Simulation summary

[transition-state theory on r2SCAN+rVV10] bare W(110) surface, MoF6 adsorbed on a full inhibitor layer of butanethiol (bound by BuSH → C4H9S* + ½ H2; 6.1 per nm²), less one molecule per cell,, in-plane cell area 1.48 nm² (remark: not checked against measurements; the inhibitors move aside, over an unknown barrier; the reference layer relaxed to a lower form; with estimated vibrations): Arrhenius E_des for intact molecular desorption at 400 °C = 3.54 eV, log10(A_des / s⁻¹) for molecular desorption at 400 °C = 16.6, log10 of the first-order rate constant for molecular desorption in s⁻¹ at 250 °C = -17.5, log10 of the first-order rate constant for molecular desorption in s⁻¹ at 400 °C = -9.9, log10 of the first-order rate constant for molecular desorption in s⁻¹ at 550 °C = -5.1
[transition-state theory on r2SCAN+rVV10] bare Cu(111), reaction [C4H2S]H* + RuO4 → [C4H2S]ORuO2(OH)* at a full inhibitor layer of thiophene (bound by thiophene → C4H3S* + ½ H2; 4.7 per nm²), 1.48 nm² cell, gas at 10 Pa (remark: not checked against measurements; the adsorbed precursor is ionized, so this holds only at about one per cell; with estimated vibrations): log10 of the forward prefactor in s⁻¹ at 250 °C, with the adsorbed state as the initial state = 11.6, lg(k/s⁻¹) for the reaction starting from the adsorbed state, 250 °C = 5.3
[transition-state theory on rev-vdW-DF2//r2SCAN+rVV10] Cl-terminated α-cristobalite SiO₂(101) (4.9 Cl/nm²), reaction Cl* + MoOCl4 → MoOCl5* (bound by one of its O in the place of that Cl), 1.63 nm² periodic slab, gas held at 10 Pa (remark: this method missed its lab check on sticking probabilities; the product can fall back, so it assumes a further step that takes 1 s; with estimated vibrations): log10 of the net rate per site in s⁻¹ at 150 °C, for this reaction in the absence of competing ones = -13.4, log10 of the net rate per site in s⁻¹ at 250 °C, for this reaction in the absence of competing ones = -13.1, log10 of the net rate per site in s⁻¹ at 350 °C, for this reaction in the absence of competing ones = -13.1, log10 of the net rate per site in s⁻¹ at 450 °C, for this reaction in the absence of competing ones = -13.2
[r2SCAN+rVV10] amorphous HfO₂ with 6.7 OH per 100 Å² of surface, inhibitor layer of dichlorodimethylsilane (bound by SiMe2Cl2 + H* → SiC2H6Cl* + HCl), in-plane cell area 1.19 nm² (remark: this method missed its lab check on layers' densities and losses; one patch of a glass that a learned potential made): saturation density of molecules, until sites are exhausted or further molecules bind over 1.1 eV more weakly than the first = 3.3 molecules per nm²
[r2SCAN+rVV10] hydroxylated m-ZrO₂(1̄11) with 4.5 bridging OH/nm², tetrakis(dimethylamido)zirconium adsorbed on a full inhibitor layer of butanethiol (bound by BuSH + OH* → C4H9S* + H2O; 3.0 per nm²), in-plane cell area 1.33 nm²: closest Zr···S contact, Zr of the molecule to S of an inhibitor = 2.84 angstrom, shortest adsorbate–surface N–Zr distance (N of the adsorbate, Zr of the surface) = 2.45 angstrom, vertical distance of the precursor's Zr above the undisturbed layer's highest heavy atom = -1.8 angstrom, Bader charge of the adsorbate = 0.03 e
[transition-state theory on r2SCAN+rVV10] bare Pt(111) surface, reaction MoO2Cl2 → MoO2Cl* + Cl* at a full inhibitor layer of butylphosphonic acid (bound by BuPO3H2 → PC4H10O3* + ½ H2; 4.8 per nm²), 1.67 nm² periodic slab, gas held at 10 Pa (remark: not checked against measurements; from a constrained structure, not a true saddle; the product can fall back, so it assumes a further step that takes 1 s; the top may be a constrained point on the way into the layer; with estimated vibrations): log10 of the net rate per site in s⁻¹ at 250 °C, for this reaction in the absence of competing ones = -10.7, log10 of the net rate per site in s⁻¹ at 400 °C, for this reaction in the absence of competing ones = -11.3, log10 of the net rate per site in s⁻¹ at 550 °C, for this reaction in the absence of competing ones = -11.6
[optB88-vdW//r2SCAN+rVV10] Cu₂O(100) with 5.6 bridging OH per nm² (a model of copper's native oxide), carrying the product of O-H* + WF₆ → O-WF₅* + HF, reaction WF5* + H2 → WHF4* + HF, in-plane cell area 1.43 nm² (remark: not checked against measurements): reaction energy from the separated reactants to the separated products = 1.70 eV
[transition-state theory on HSE06-D3(BJ)//r2SCAN+rVV10] amorphous Al₂O₃ with 7.2 OH per 100 Å² of surface, reaction O-[C8H11O2Si]* + MoO2Cl2 → O-MoOCl2(O[C8H11O2Si])* at a full inhibitor layer of trimethoxy(phenyl)silane (bound by SiPh(OMe)3 + H* → SiC8H11O2* + CH4O; 1.8 per nm²), 1.11 nm² periodic slab, gas held at 10 Pa (remark: not checked against measurements; a higher saddle may lie on the way; an unconfirmed saddle; one patch of a glass that a learned potential made; the product can fall back, so it assumes a further step that takes 1 s; the slab has a lower form; with estimated vibrations): log10 of the net rate per site in s⁻¹ at 250 °C, for this reaction in the absence of competing ones = -3.8, log10 of the net rate per site in s⁻¹ at 400 °C, for this reaction in the absence of competing ones = -6.2, log10 of the net rate per site in s⁻¹ at 550 °C, for this reaction in the absence of competing ones = -7.7
[optB88-vdW//r2SCAN+rVV10] bare cubic TaN(100), distorted, reaction Ru(EtCp)(dmpd) → C14H19Ru* + H* (by C-H scission, on the surface's metal atoms; Ru(EtCp)(dmpd) = (2,4-dimethylpentadienyl)(ethylcyclopentadienyl)ruthenium), 1.54 nm² cell (remark: r2SCAN+rVV10 missed its lab check on barriers; a higher saddle may lie on the way; a structure isn't fully relaxed; crowded by its periodic images; its electronic state is in doubt; other bonds change too; the adsorbed molecule has a nearly broken bond; the ideal slab's distortion is peculiar to this cell): transition-state energy relative to the adsorbed state = 1.60 eV
[transition-state theory on r2SCAN+rVV10] bare NiSi(010), in the setting Pnma, whose b is the shortest axis, reaction MoCl5 → MoCl4* + Cl* at a full inhibitor layer of butanethiol (bound by BuSH → C4H9S* + H*; 4.4 per nm²), less one molecule per cell,, 1.13 nm² cell, gas at 10 Pa (remark: not checked against measurements; an unconfirmed saddle; the product can fall back, so it assumes a further step that takes 1 s; the reference layer relaxed to a lower form; the slab has a lower form; with estimated vibrations): log10 of the net rate per site in s⁻¹ at 250 °C, for this reaction in the absence of competing ones = -1.1, log10 of the net rate per site in s⁻¹ at 400 °C, for this reaction in the absence of competing ones = -0.9, log10 of the net rate per site in s⁻¹ at 550 °C, for this reaction in the absence of competing ones = -2.1
[transition-state theory on rev-vdW-DF2//r2SCAN+rVV10] bare TiN(100) surface, reaction Y(MeCp)3 → Y(MeCp)2* + MeCp* (Y(MeCp)3 = tris(methylcyclopentadienyl)yttrium) at a full inhibitor layer of butanethiol (bound by BuSH → C4H9S* + ½ H2; 5.6 per nm²), less one molecule per cell,, 1.78 nm² periodic slab, gas held at 10 Pa (remark: not checked against measurements; a surface atom is drawn up, over an unknown barrier; from a constrained structure, not a true saddle; its electronic state is in doubt; the reference layer relaxed to a lower form; with estimated vibrations): lg(k/s⁻¹) for the reaction starting from the adsorbed state, 250 °C = -64.5
[r2SCAN+rVV10] bare Mo(110) surface, MoO2Cl2 adsorbed on a full inhibitor layer of benzenethiol (bound by PhSH → C6H5S* + ½ H2; 2.0 per nm²), less one molecule per cell,, in-plane cell area 1.54 nm² (remark: not checked against measurements): molecular E_ads, negative for exothermic adsorption = -4.79 eV